First-principles data

Within DFT (r2SCAN), FeTaO4 (No. 63) is found to have a hole mass (harmonic mean over directions) of 3.048 m_e and a largest spin moment on one atom of 4.157 μB. In experiments on FeTaO4 (P42/mnm), the ordered moment is 2.96 μB (for Fe, 77 K). ScInGa2O6 (No. 164) was studied in DFT-PBE, where its hole mass (harmonic mean over directions) equals 2.117 m_e. Si3GeC2O2S2 (No. 1) was studied in LAK (remark: doubtful), where its hole mass (harmonic mean over directions) equals 2.801 m_e. LaLuAl2O6 (No. 44) was studied in DFT-PBEsol (remark: doubtful), where its hole mass (harmonic mean over directions) equals 0.978 m_e. HfSn2S5Se (No. 8) was studied in rev-vdW-DF2, where its hole mass (harmonic mean over directions) equals 0.451 m_e. Within DFT-PBE, Na2BiSbO4 (No. 5) is found to have a hole mass (harmonic mean over directions) of 1.027 m_e, a shear modulus (Hill average) of 20.96 GPa, a Young's modulus (Hill average) of 52.76 GPa, a highest zone-centre vibration of the computed cell of 564.1 cm⁻¹, an energy of mixing from NaBiO2 and NaSbO2 in the C2/c structure of -0.930 meV/atom and a Poisson's ratio (Hill average) of 0.259. BiTeCl (No. 186) was studied in DFT (LDA), where its hole mass (harmonic mean over directions) equals 0.587 m_e. Sb2Te3 (Pnma) was studied in MS2, where its hole mass (harmonic mean over directions) equals 1.673 m_e. In experiments on Sb2Te3 (R-3m), the hole mass is 0.34 m_e (300 K). An atomically thin sheet of MoSTe (No. 8) (3-layer stack) was studied in DFT (LDA), where its hole mass (harmonic mean over directions) equals 1.845 m_e. ordered In0.4Al0.6As (No. 5) was studied in DFT-PBE, where its hole mass (harmonic mean over directions) equals 0.164 m_e. Mg2SnSiO6 (R3) was studied in DFT-PBEsol (remark: doubtful), where its hole mass (harmonic mean over directions) equals 2.070 m_e. Mg2ZnCd3O6 (No. 8) was studied in PBE+D3, where its hole mass (harmonic mean over directions) equals 0.516 m_e and its energy of mixing from MgZn2O3 and MgCd2O3 in the Cm structure equals -3.022 meV/atom. Cs5AgSeS2 (No. 8) was studied in DFT-PBE, where its hole mass (harmonic mean over directions) equals 2.588 m_e and its energy of mixing from Cs5AgSe3 and Cs5AgS3 in the P31m structure equals -0.940 meV/atom. BN (No. 187) was studied in DFT-PBE (remark: doubtful), where its hole mass (harmonic mean over directions) equals 0.911 m_e. Within DFT (LDA), HfZrGe2O8 (No. 82) (remark: doubtful) is found to have a hole mass (harmonic mean over directions) of 3.382 m_e. An atomically thin sheet of MoO3-II (No. 11) (1-layer-thick film) was studied in r2SCAN+rVV10, where its hole mass (harmonic mean over directions) equals 1.164 m_e. Within DFT-PBEsol, Mg2SnSiN4 (No. 7) is found to have a hole mass (harmonic mean over directions) of 1.143 m_e. In5P3As2 (I-4m2) was studied in DFT-PBE (remark: doubtful: the gap is so narrow that the bands may be inverted), where its hole mass (harmonic mean over directions) equals 0.053 m_e. Sr3CaPb2Ti2O12 (No. 81) was studied in DFT-PBE (remark: doubtful), where its hole mass (harmonic mean over directions) equals 3.048 m_e. Within rev-vdW-DF2, an atomically thin sheet of tungstenite (WS2) (No. 194) (3-layer stack) is found to have a hole mass (harmonic mean over directions) of 0.785 m_e. Within r2SCAN+rVV10, WMoS2Te2 (No. 8) is found to have a hole mass (harmonic mean over directions) of 1.338 m_e. ZnCdIn4S8 (No. 216) was studied in DFT-PBEsol, where its hole mass (harmonic mean over directions) equals 0.956 m_e and its energy of mixing from ZnIn2S4 and CdIn2S4 in the Fd-3m structure equals 6.553 meV/atom. Ga4Al2P3SbAs2 (Cm) was studied in DFT (LDA), where its hole mass (harmonic mean over directions) equals 0.192 m_e and its energy of mixing from Ga4Al2P3As3 and Ga4Al2P3Sb3 in the Cm structure equals 1.482 meV/atom. An atomically thin sheet of SnSSe (No. 11) (1-layer-thick film) was studied in PBE+D3(BJ), where its hole mass (harmonic mean over directions) equals 0.495 m_e.